| compound | space group | case | theory | remark | result |
|---|---|---|---|---|---|
| Ru(EtCp)2 adsorbed on bare Cu2O(111) | - | non-dissociative adsorption, θ = 0.81 nm⁻² | RPBE-D3//r²SCAN+rVV10 | not checked against measurements; the surface is metastable, as it has a lower form | adsorption energy (negative if bound) -1.81 eV |
| the gas-phase dissociative electron attachment e⁻ + WO2(OH)(OtBu) → WO2(OtBu)⁻ + OH | - | - | PBE0-D3(BJ)//ωB97X-D3(BJ) | not checked against measurements | thermochemical threshold energy at 0 K 3.13 eV |
| formation of MoH(SiH₃)I₄ from MoI₄ and SiH₄ by gas-phase oxidative addition | - | - | ωB97M-V//ωB97X-D3(BJ) | this method missed its lab check on activation energies; part of the path wasn't followed, so the barrier may be higher | transition-state enthalpy at 298 K (relative to the separated reactants, singlet path) 170.1 kJ/mol |
| GaN | - | complex formed by B replacing Ga and Zn replacing Ga, charge -1, C1 symmetry, local vibrational mode: the 8th highest of 8, in a phonon gap | DFT-r2SCAN | - | share of the mode's kinetic energy (on an N 1.60 Å from the defect's B) 0.36; share of the mode's kinetic energy (on the defect's B) 0.21; share of the mode's kinetic energy (on an N 1.67 Å from the defect's B) 0.13; share of the mode's kinetic energy (on an N 1.68 Å from the defect's B) 0.07; share of the mode's kinetic energy (on an N 1.70 Å from the defect's B) 0.05; share of the mode's kinetic energy (on a nearby Zn) 0.03 |
| a-GaZnO (Ga:Zn = 1:5) | - | Zn atom (with a share of the trapped electrons; neighbours O at 1.96 and 2.01 Å; nearest metal Zn at 2.53 Å; 1.6 Å from the defect) at an O vacancy (charge 0; the missing O was bonded to 4 Zn; nearest metals Zn at 1.5 Å, Zn at 1.6 Å, Zn at 2.3 Å, Zn at 2.4 Å and Zn at 3.6 Å) | HSE06 on r²SCAN geometries | such values missed their lab check; a learned potential made the glass | quadrupole coupling C_Q of ⁶⁷Zn 41.2 MHz; field-gradient asymmetry η 0.73 |
| the gas-phase dissociative electron attachment e⁻ + SiH2BrI → SiH2I⁻ + Br | - | - | CCSD(T)//ωB97X-D3(BJ) | not checked against measurements | thermochemical threshold energy at 0 K 1.64 eV |
| bare Ru(0001) | - | reaction [C4H9S]* + Ta(NMe2)5 → NMe2* + [C4H9S]Ta(NMe2)4 (Ta(NMe2)5 = pentakis(dimethylamido)tantalum) at a full inhibitor layer of butanethiol (bound by BuSH → C4H9S* + ½ H2; 5.7 per nm²), less one molecule per cell,, 1.57 nm² cell | optB88-vdW//r²SCAN+rVV10 | not checked against measurements; a structure isn't fully relaxed; an inhibitor lifts off the surface, over an unknown barrier; from a constrained structure, not a true saddle | transition-state energy (relative to the separated reactants) 5.18 eV; activation barrier (from the adsorbed state) 6.15 eV |
| transition state for the gas-phase protolysis reaction PtCl₂(CO)₂ + HI → PtClI(CO)₂ + HCl | - | reaction path with 2S+1 = 1 | ωB97X-D3(BJ) | - | magnitude of the imaginary frequency 739 cm-1; total Hirshfeld charge on the first reactant's atoms 0.15 e |
| elementary step SiCl₂CH₃* + * → CH₃* + SiCl₂* on Ir(111) | - | - | harmonic transition-state theory on optB88-vdW//rev-vdW-DF2 | the same calculation in rev-vdW-DF2 missed its lab check on barriers | log10 of the forward rate constant in s⁻¹ (200 °C) 4.5; log10 of the forward rate constant in s⁻¹ (300 °C) 5.8; log10 of the forward rate constant in s⁻¹ (400 °C) 6.8; log10 of the backward rate constant in s⁻¹ (300 °C, per site at unit coverages) 4.3 |
| tetragonal SrAuSi₃ | I4mm | relaxed using the r2SCAN functional | HSE06 + Boltzmann transport with a constant mean free path | the same calculation in r2SCAN missed its lab check; so anisotropic that a polycrystal's value can lie far from the mean | apparent carrier density from the size of the mean Hall coefficient at 295 K 0.727 ×10²² cm⁻³; Hall mobility at 295 K per nm of mean free path 4.60 cm²/(V s) |
| amorphous InGaZnO_x (In/Ga/Zn molar ratio 1/4/1) | - | In atom (neighbours O at 2.05, 2.11, 2.15, 2.19 and 2.20 Å; nearest metal Ga at 2.81 Å; 2.18 Å from the defect) at an O vacancy (charge +1; the missing O was bonded to 1 In and 2 Ga; nearest metals Ga at 1.7 Å, In at 2.2 Å, Ga at 2.7 Å, In at 3.4 Å and Ga at 3.4 Å) | LAK on r²SCAN geometries | a learned potential made the glass; this form is never the stable one in HSE06 | net s spin on the atom (in its PAW sphere) 0.019 electrons; net p spin on the atom (in its PAW sphere) 0.016 electrons; net d spin on the atom (in its PAW sphere) 0.007 electrons |
| amorphous InGaZnO_x (In/Ga/Zn molar ratio 2/1/1) | - | In atom (bonded to 5 O; to 6 O without the defect; 2.46 Å from the defect) at an O vacancy holding one H (charge -1; as H on metal; the missing O was bonded to 2 In and 2 Zn; nearest metals Zn at 1.5 Å, Zn at 2.1 Å, In at 2.5 Å, In at 2.5 Å and In at 2.9 Å) | LAK on r²SCAN geometries | such values missed their lab check, which had only other elements; a learned potential made the glass; it may ionize in a larger cell; metals trap two of the electrons, and in HSE06 such forms are almost never as stable as charge +1; includes a lasting rearrangement of the glass | quadrupole coupling C_Q of ¹¹⁵In 230 MHz |
| gas-phase reaction [Y(OEt)3]2 → 2 Y(OEt)3 | - | - | PBE0-D3(BJ) | not checked against measurements | dissociation enthalpy at 298 K 265.5 kJ/mol; reaction entropy at 298 K and 1 bar 265 J/(mol K) |
| Cu/WC(0001) (W-terminated, clean), single adatom | - | adsorbed without reacting with the surface | RPBE | the same calculation in r2SCAN+rVV10 missed its lab check | binding energy against the free atom (positive if bound) 2.91 eV |
| gas-phase dissociation GeH3(SMe)⁻ → GeH2(SMe) + H⁻ | - | - | ωB97M-V//ωB97X-D3(BJ) | not checked against measurements; the ion is at best metastable | dissociation energy at 0 K 2.35 eV |
| cubic GaP | F4̄3m | H in an interstitial site at the intrinsic (111) stacking fault, charge state +1, relative to its most stable bulk site on the lower-energy side of the polar fault | r²SCAN (VASP) | not checked against measurements; uncertain by about 0.005 eV from the potential step across the fault | site energy (0.1 Å from the fault's middle towards the anion face, beside 1 P) -0.014 eV; site energy (1.1 Å from the fault's middle towards the anion face, beside 1 P) 0.328 eV; site energy (1.5 Å from the fault's middle towards the anion face, beside 1 P) -0.029 eV; site energy (1.7 Å from the fault's middle towards the cation face, beside 1 P) -0.055 eV; site energy (2.1 Å from the fault's middle towards the cation face, beside 1 P) 0.347 eV; site energy (3.1 Å from the fault's middle towards the cation face, beside 1 P) -0.002 eV |
| amorphous SiO₂ film surface with an areal OH density of 4.1/nm² | - | Ge2H6 adsorbed, 1.45 nm² supercell | transition-state theory on rev-vdW-DF2//r²SCAN+rVV10 | not checked against measurements; one patch of a glass that a learned potential made; the slab has a lower form | Arrhenius activation energy of molecular desorption (250 °C) 0.41 eV; log10 of the rate constant of molecular desorption in s⁻¹ (150 °C) 10.8; log10 of the rate constant of molecular desorption in s⁻¹ (250 °C) 11.7; log10 of the rate constant of molecular desorption in s⁻¹ (350 °C) 12.4; log10 of the rate constant of molecular desorption in s⁻¹ (450 °C) 12.8 |
| bare TiC(100) surface | - | reaction HfCl4 → HfCl3* + Cl*, 1.21 nm² supercell | r²SCAN+rVV10 | this method missed its lab check on barriers | activation barrier (from the adsorbed state) 1.75 eV; transition-state energy (relative to the separated reactants) -1.09 eV |
| bare Mo(110) | - | reaction [C4H9S]* + Ru(tmm)(CO)3 → [C4H9S]Ru(tmm)(CO)2* + CO (Ru(tmm)(CO)3 = tricarbonyl(trimethylenemethane)ruthenium) at a full inhibitor layer of butanethiol (bound by BuSH → C4H9S* + ½ H2; 5.9 per nm²), less one molecule per cell,, 1.54 nm² cell | rev-vdW-DF2//r²SCAN+rVV10 | not checked against measurements; from a constrained structure, not a true saddle; the top may be a constrained point on the way into the layer | transition-state energy (relative to the separated reactants) 1.73 eV |
| N_O in amorphous In-Ga-Zn-O (In:Ga:Zn = 5:1:3) | - | original O-site coordination: 1 Ga + 2 Zn at 1.85, 1.94 and 1.95 Å, respectively | DFT-r2SCAN | a learned potential made the glass; not checked against measurements, and a related check on crystals missed; one site in one model | reaction energy of filling the O vacancy (negative if favourable) (from ½N2, charge 0 when empty and -1 when filled, Fermi level at the conduction band minimum) -0.36 eV; reaction energy of filling the O vacancy (negative if favourable) (from ½N2, charge +2 when empty and -1 when filled, Fermi level at the conduction band minimum) 0.16 eV |
| O absorbed interstitially just beneath the CoAl(110) surface with Al/Co termination | - | 10.3 O/nm² adlayer (7 per cell), weakest-bound atom placed in its most stable position 2.15 to 4.3 Å beneath the surface, all others adsorbed | rev-vdW-DF2 | magnetic, but relaxed without spin | largest displacement of a host atom (in the cell, from all its O atoms together) 1.06 Å; strain energy of the host lattice (in the cell, from all its O atoms together) 4.32 eV |
| orthorhombic Ni₅Al₃ | Cmmm | Al-on-Ni antisite defect, the 4e Ni site, with the a axis shorter than b | PBEsol + dilute-defect thermodynamics | not checked against measurements | effective formation energy at low temperature (stoichiometric crystal) 1.32 eV |
| a-InZnO (In:Zn = 5:1) | - | O atom (bonded to 4 In; 3.19 Å from the defect) at interstitial H (charge -1; as a hydroxyl; nearest metals In at 2.5 Å, In at 2.6 Å, In at 2.6 Å, In at 2.7 Å and In at 3.0 Å) | DFT-r2SCAN | not checked against measurements; a learned potential made the glass; it may ionize in a larger cell; metals trap two of the electrons, and in HSE06 such forms are almost never as stable as charge +1; includes a lasting rearrangement of the glass; without the cell's charged background, about 0.2 eV higher per unit of positive charge; with the core hole its sign may differ | initial-state O 1s binding-energy shift (relative to its element's mean in the defect-free film) -0.45 eV; initial-state O 1s binding-energy shift (relative to the same atom without the defect) -0.44 eV |
| gas-phase reaction [Al(tBu)3]2 → 2 Al(tBu)3 | - | - | PBE0-D3(BJ) | the dimer is a loose pair | dissociation enthalpy at 298 K 44.8 kJ/mol; reaction entropy at 298 K and 1 bar 197 J/(mol K) |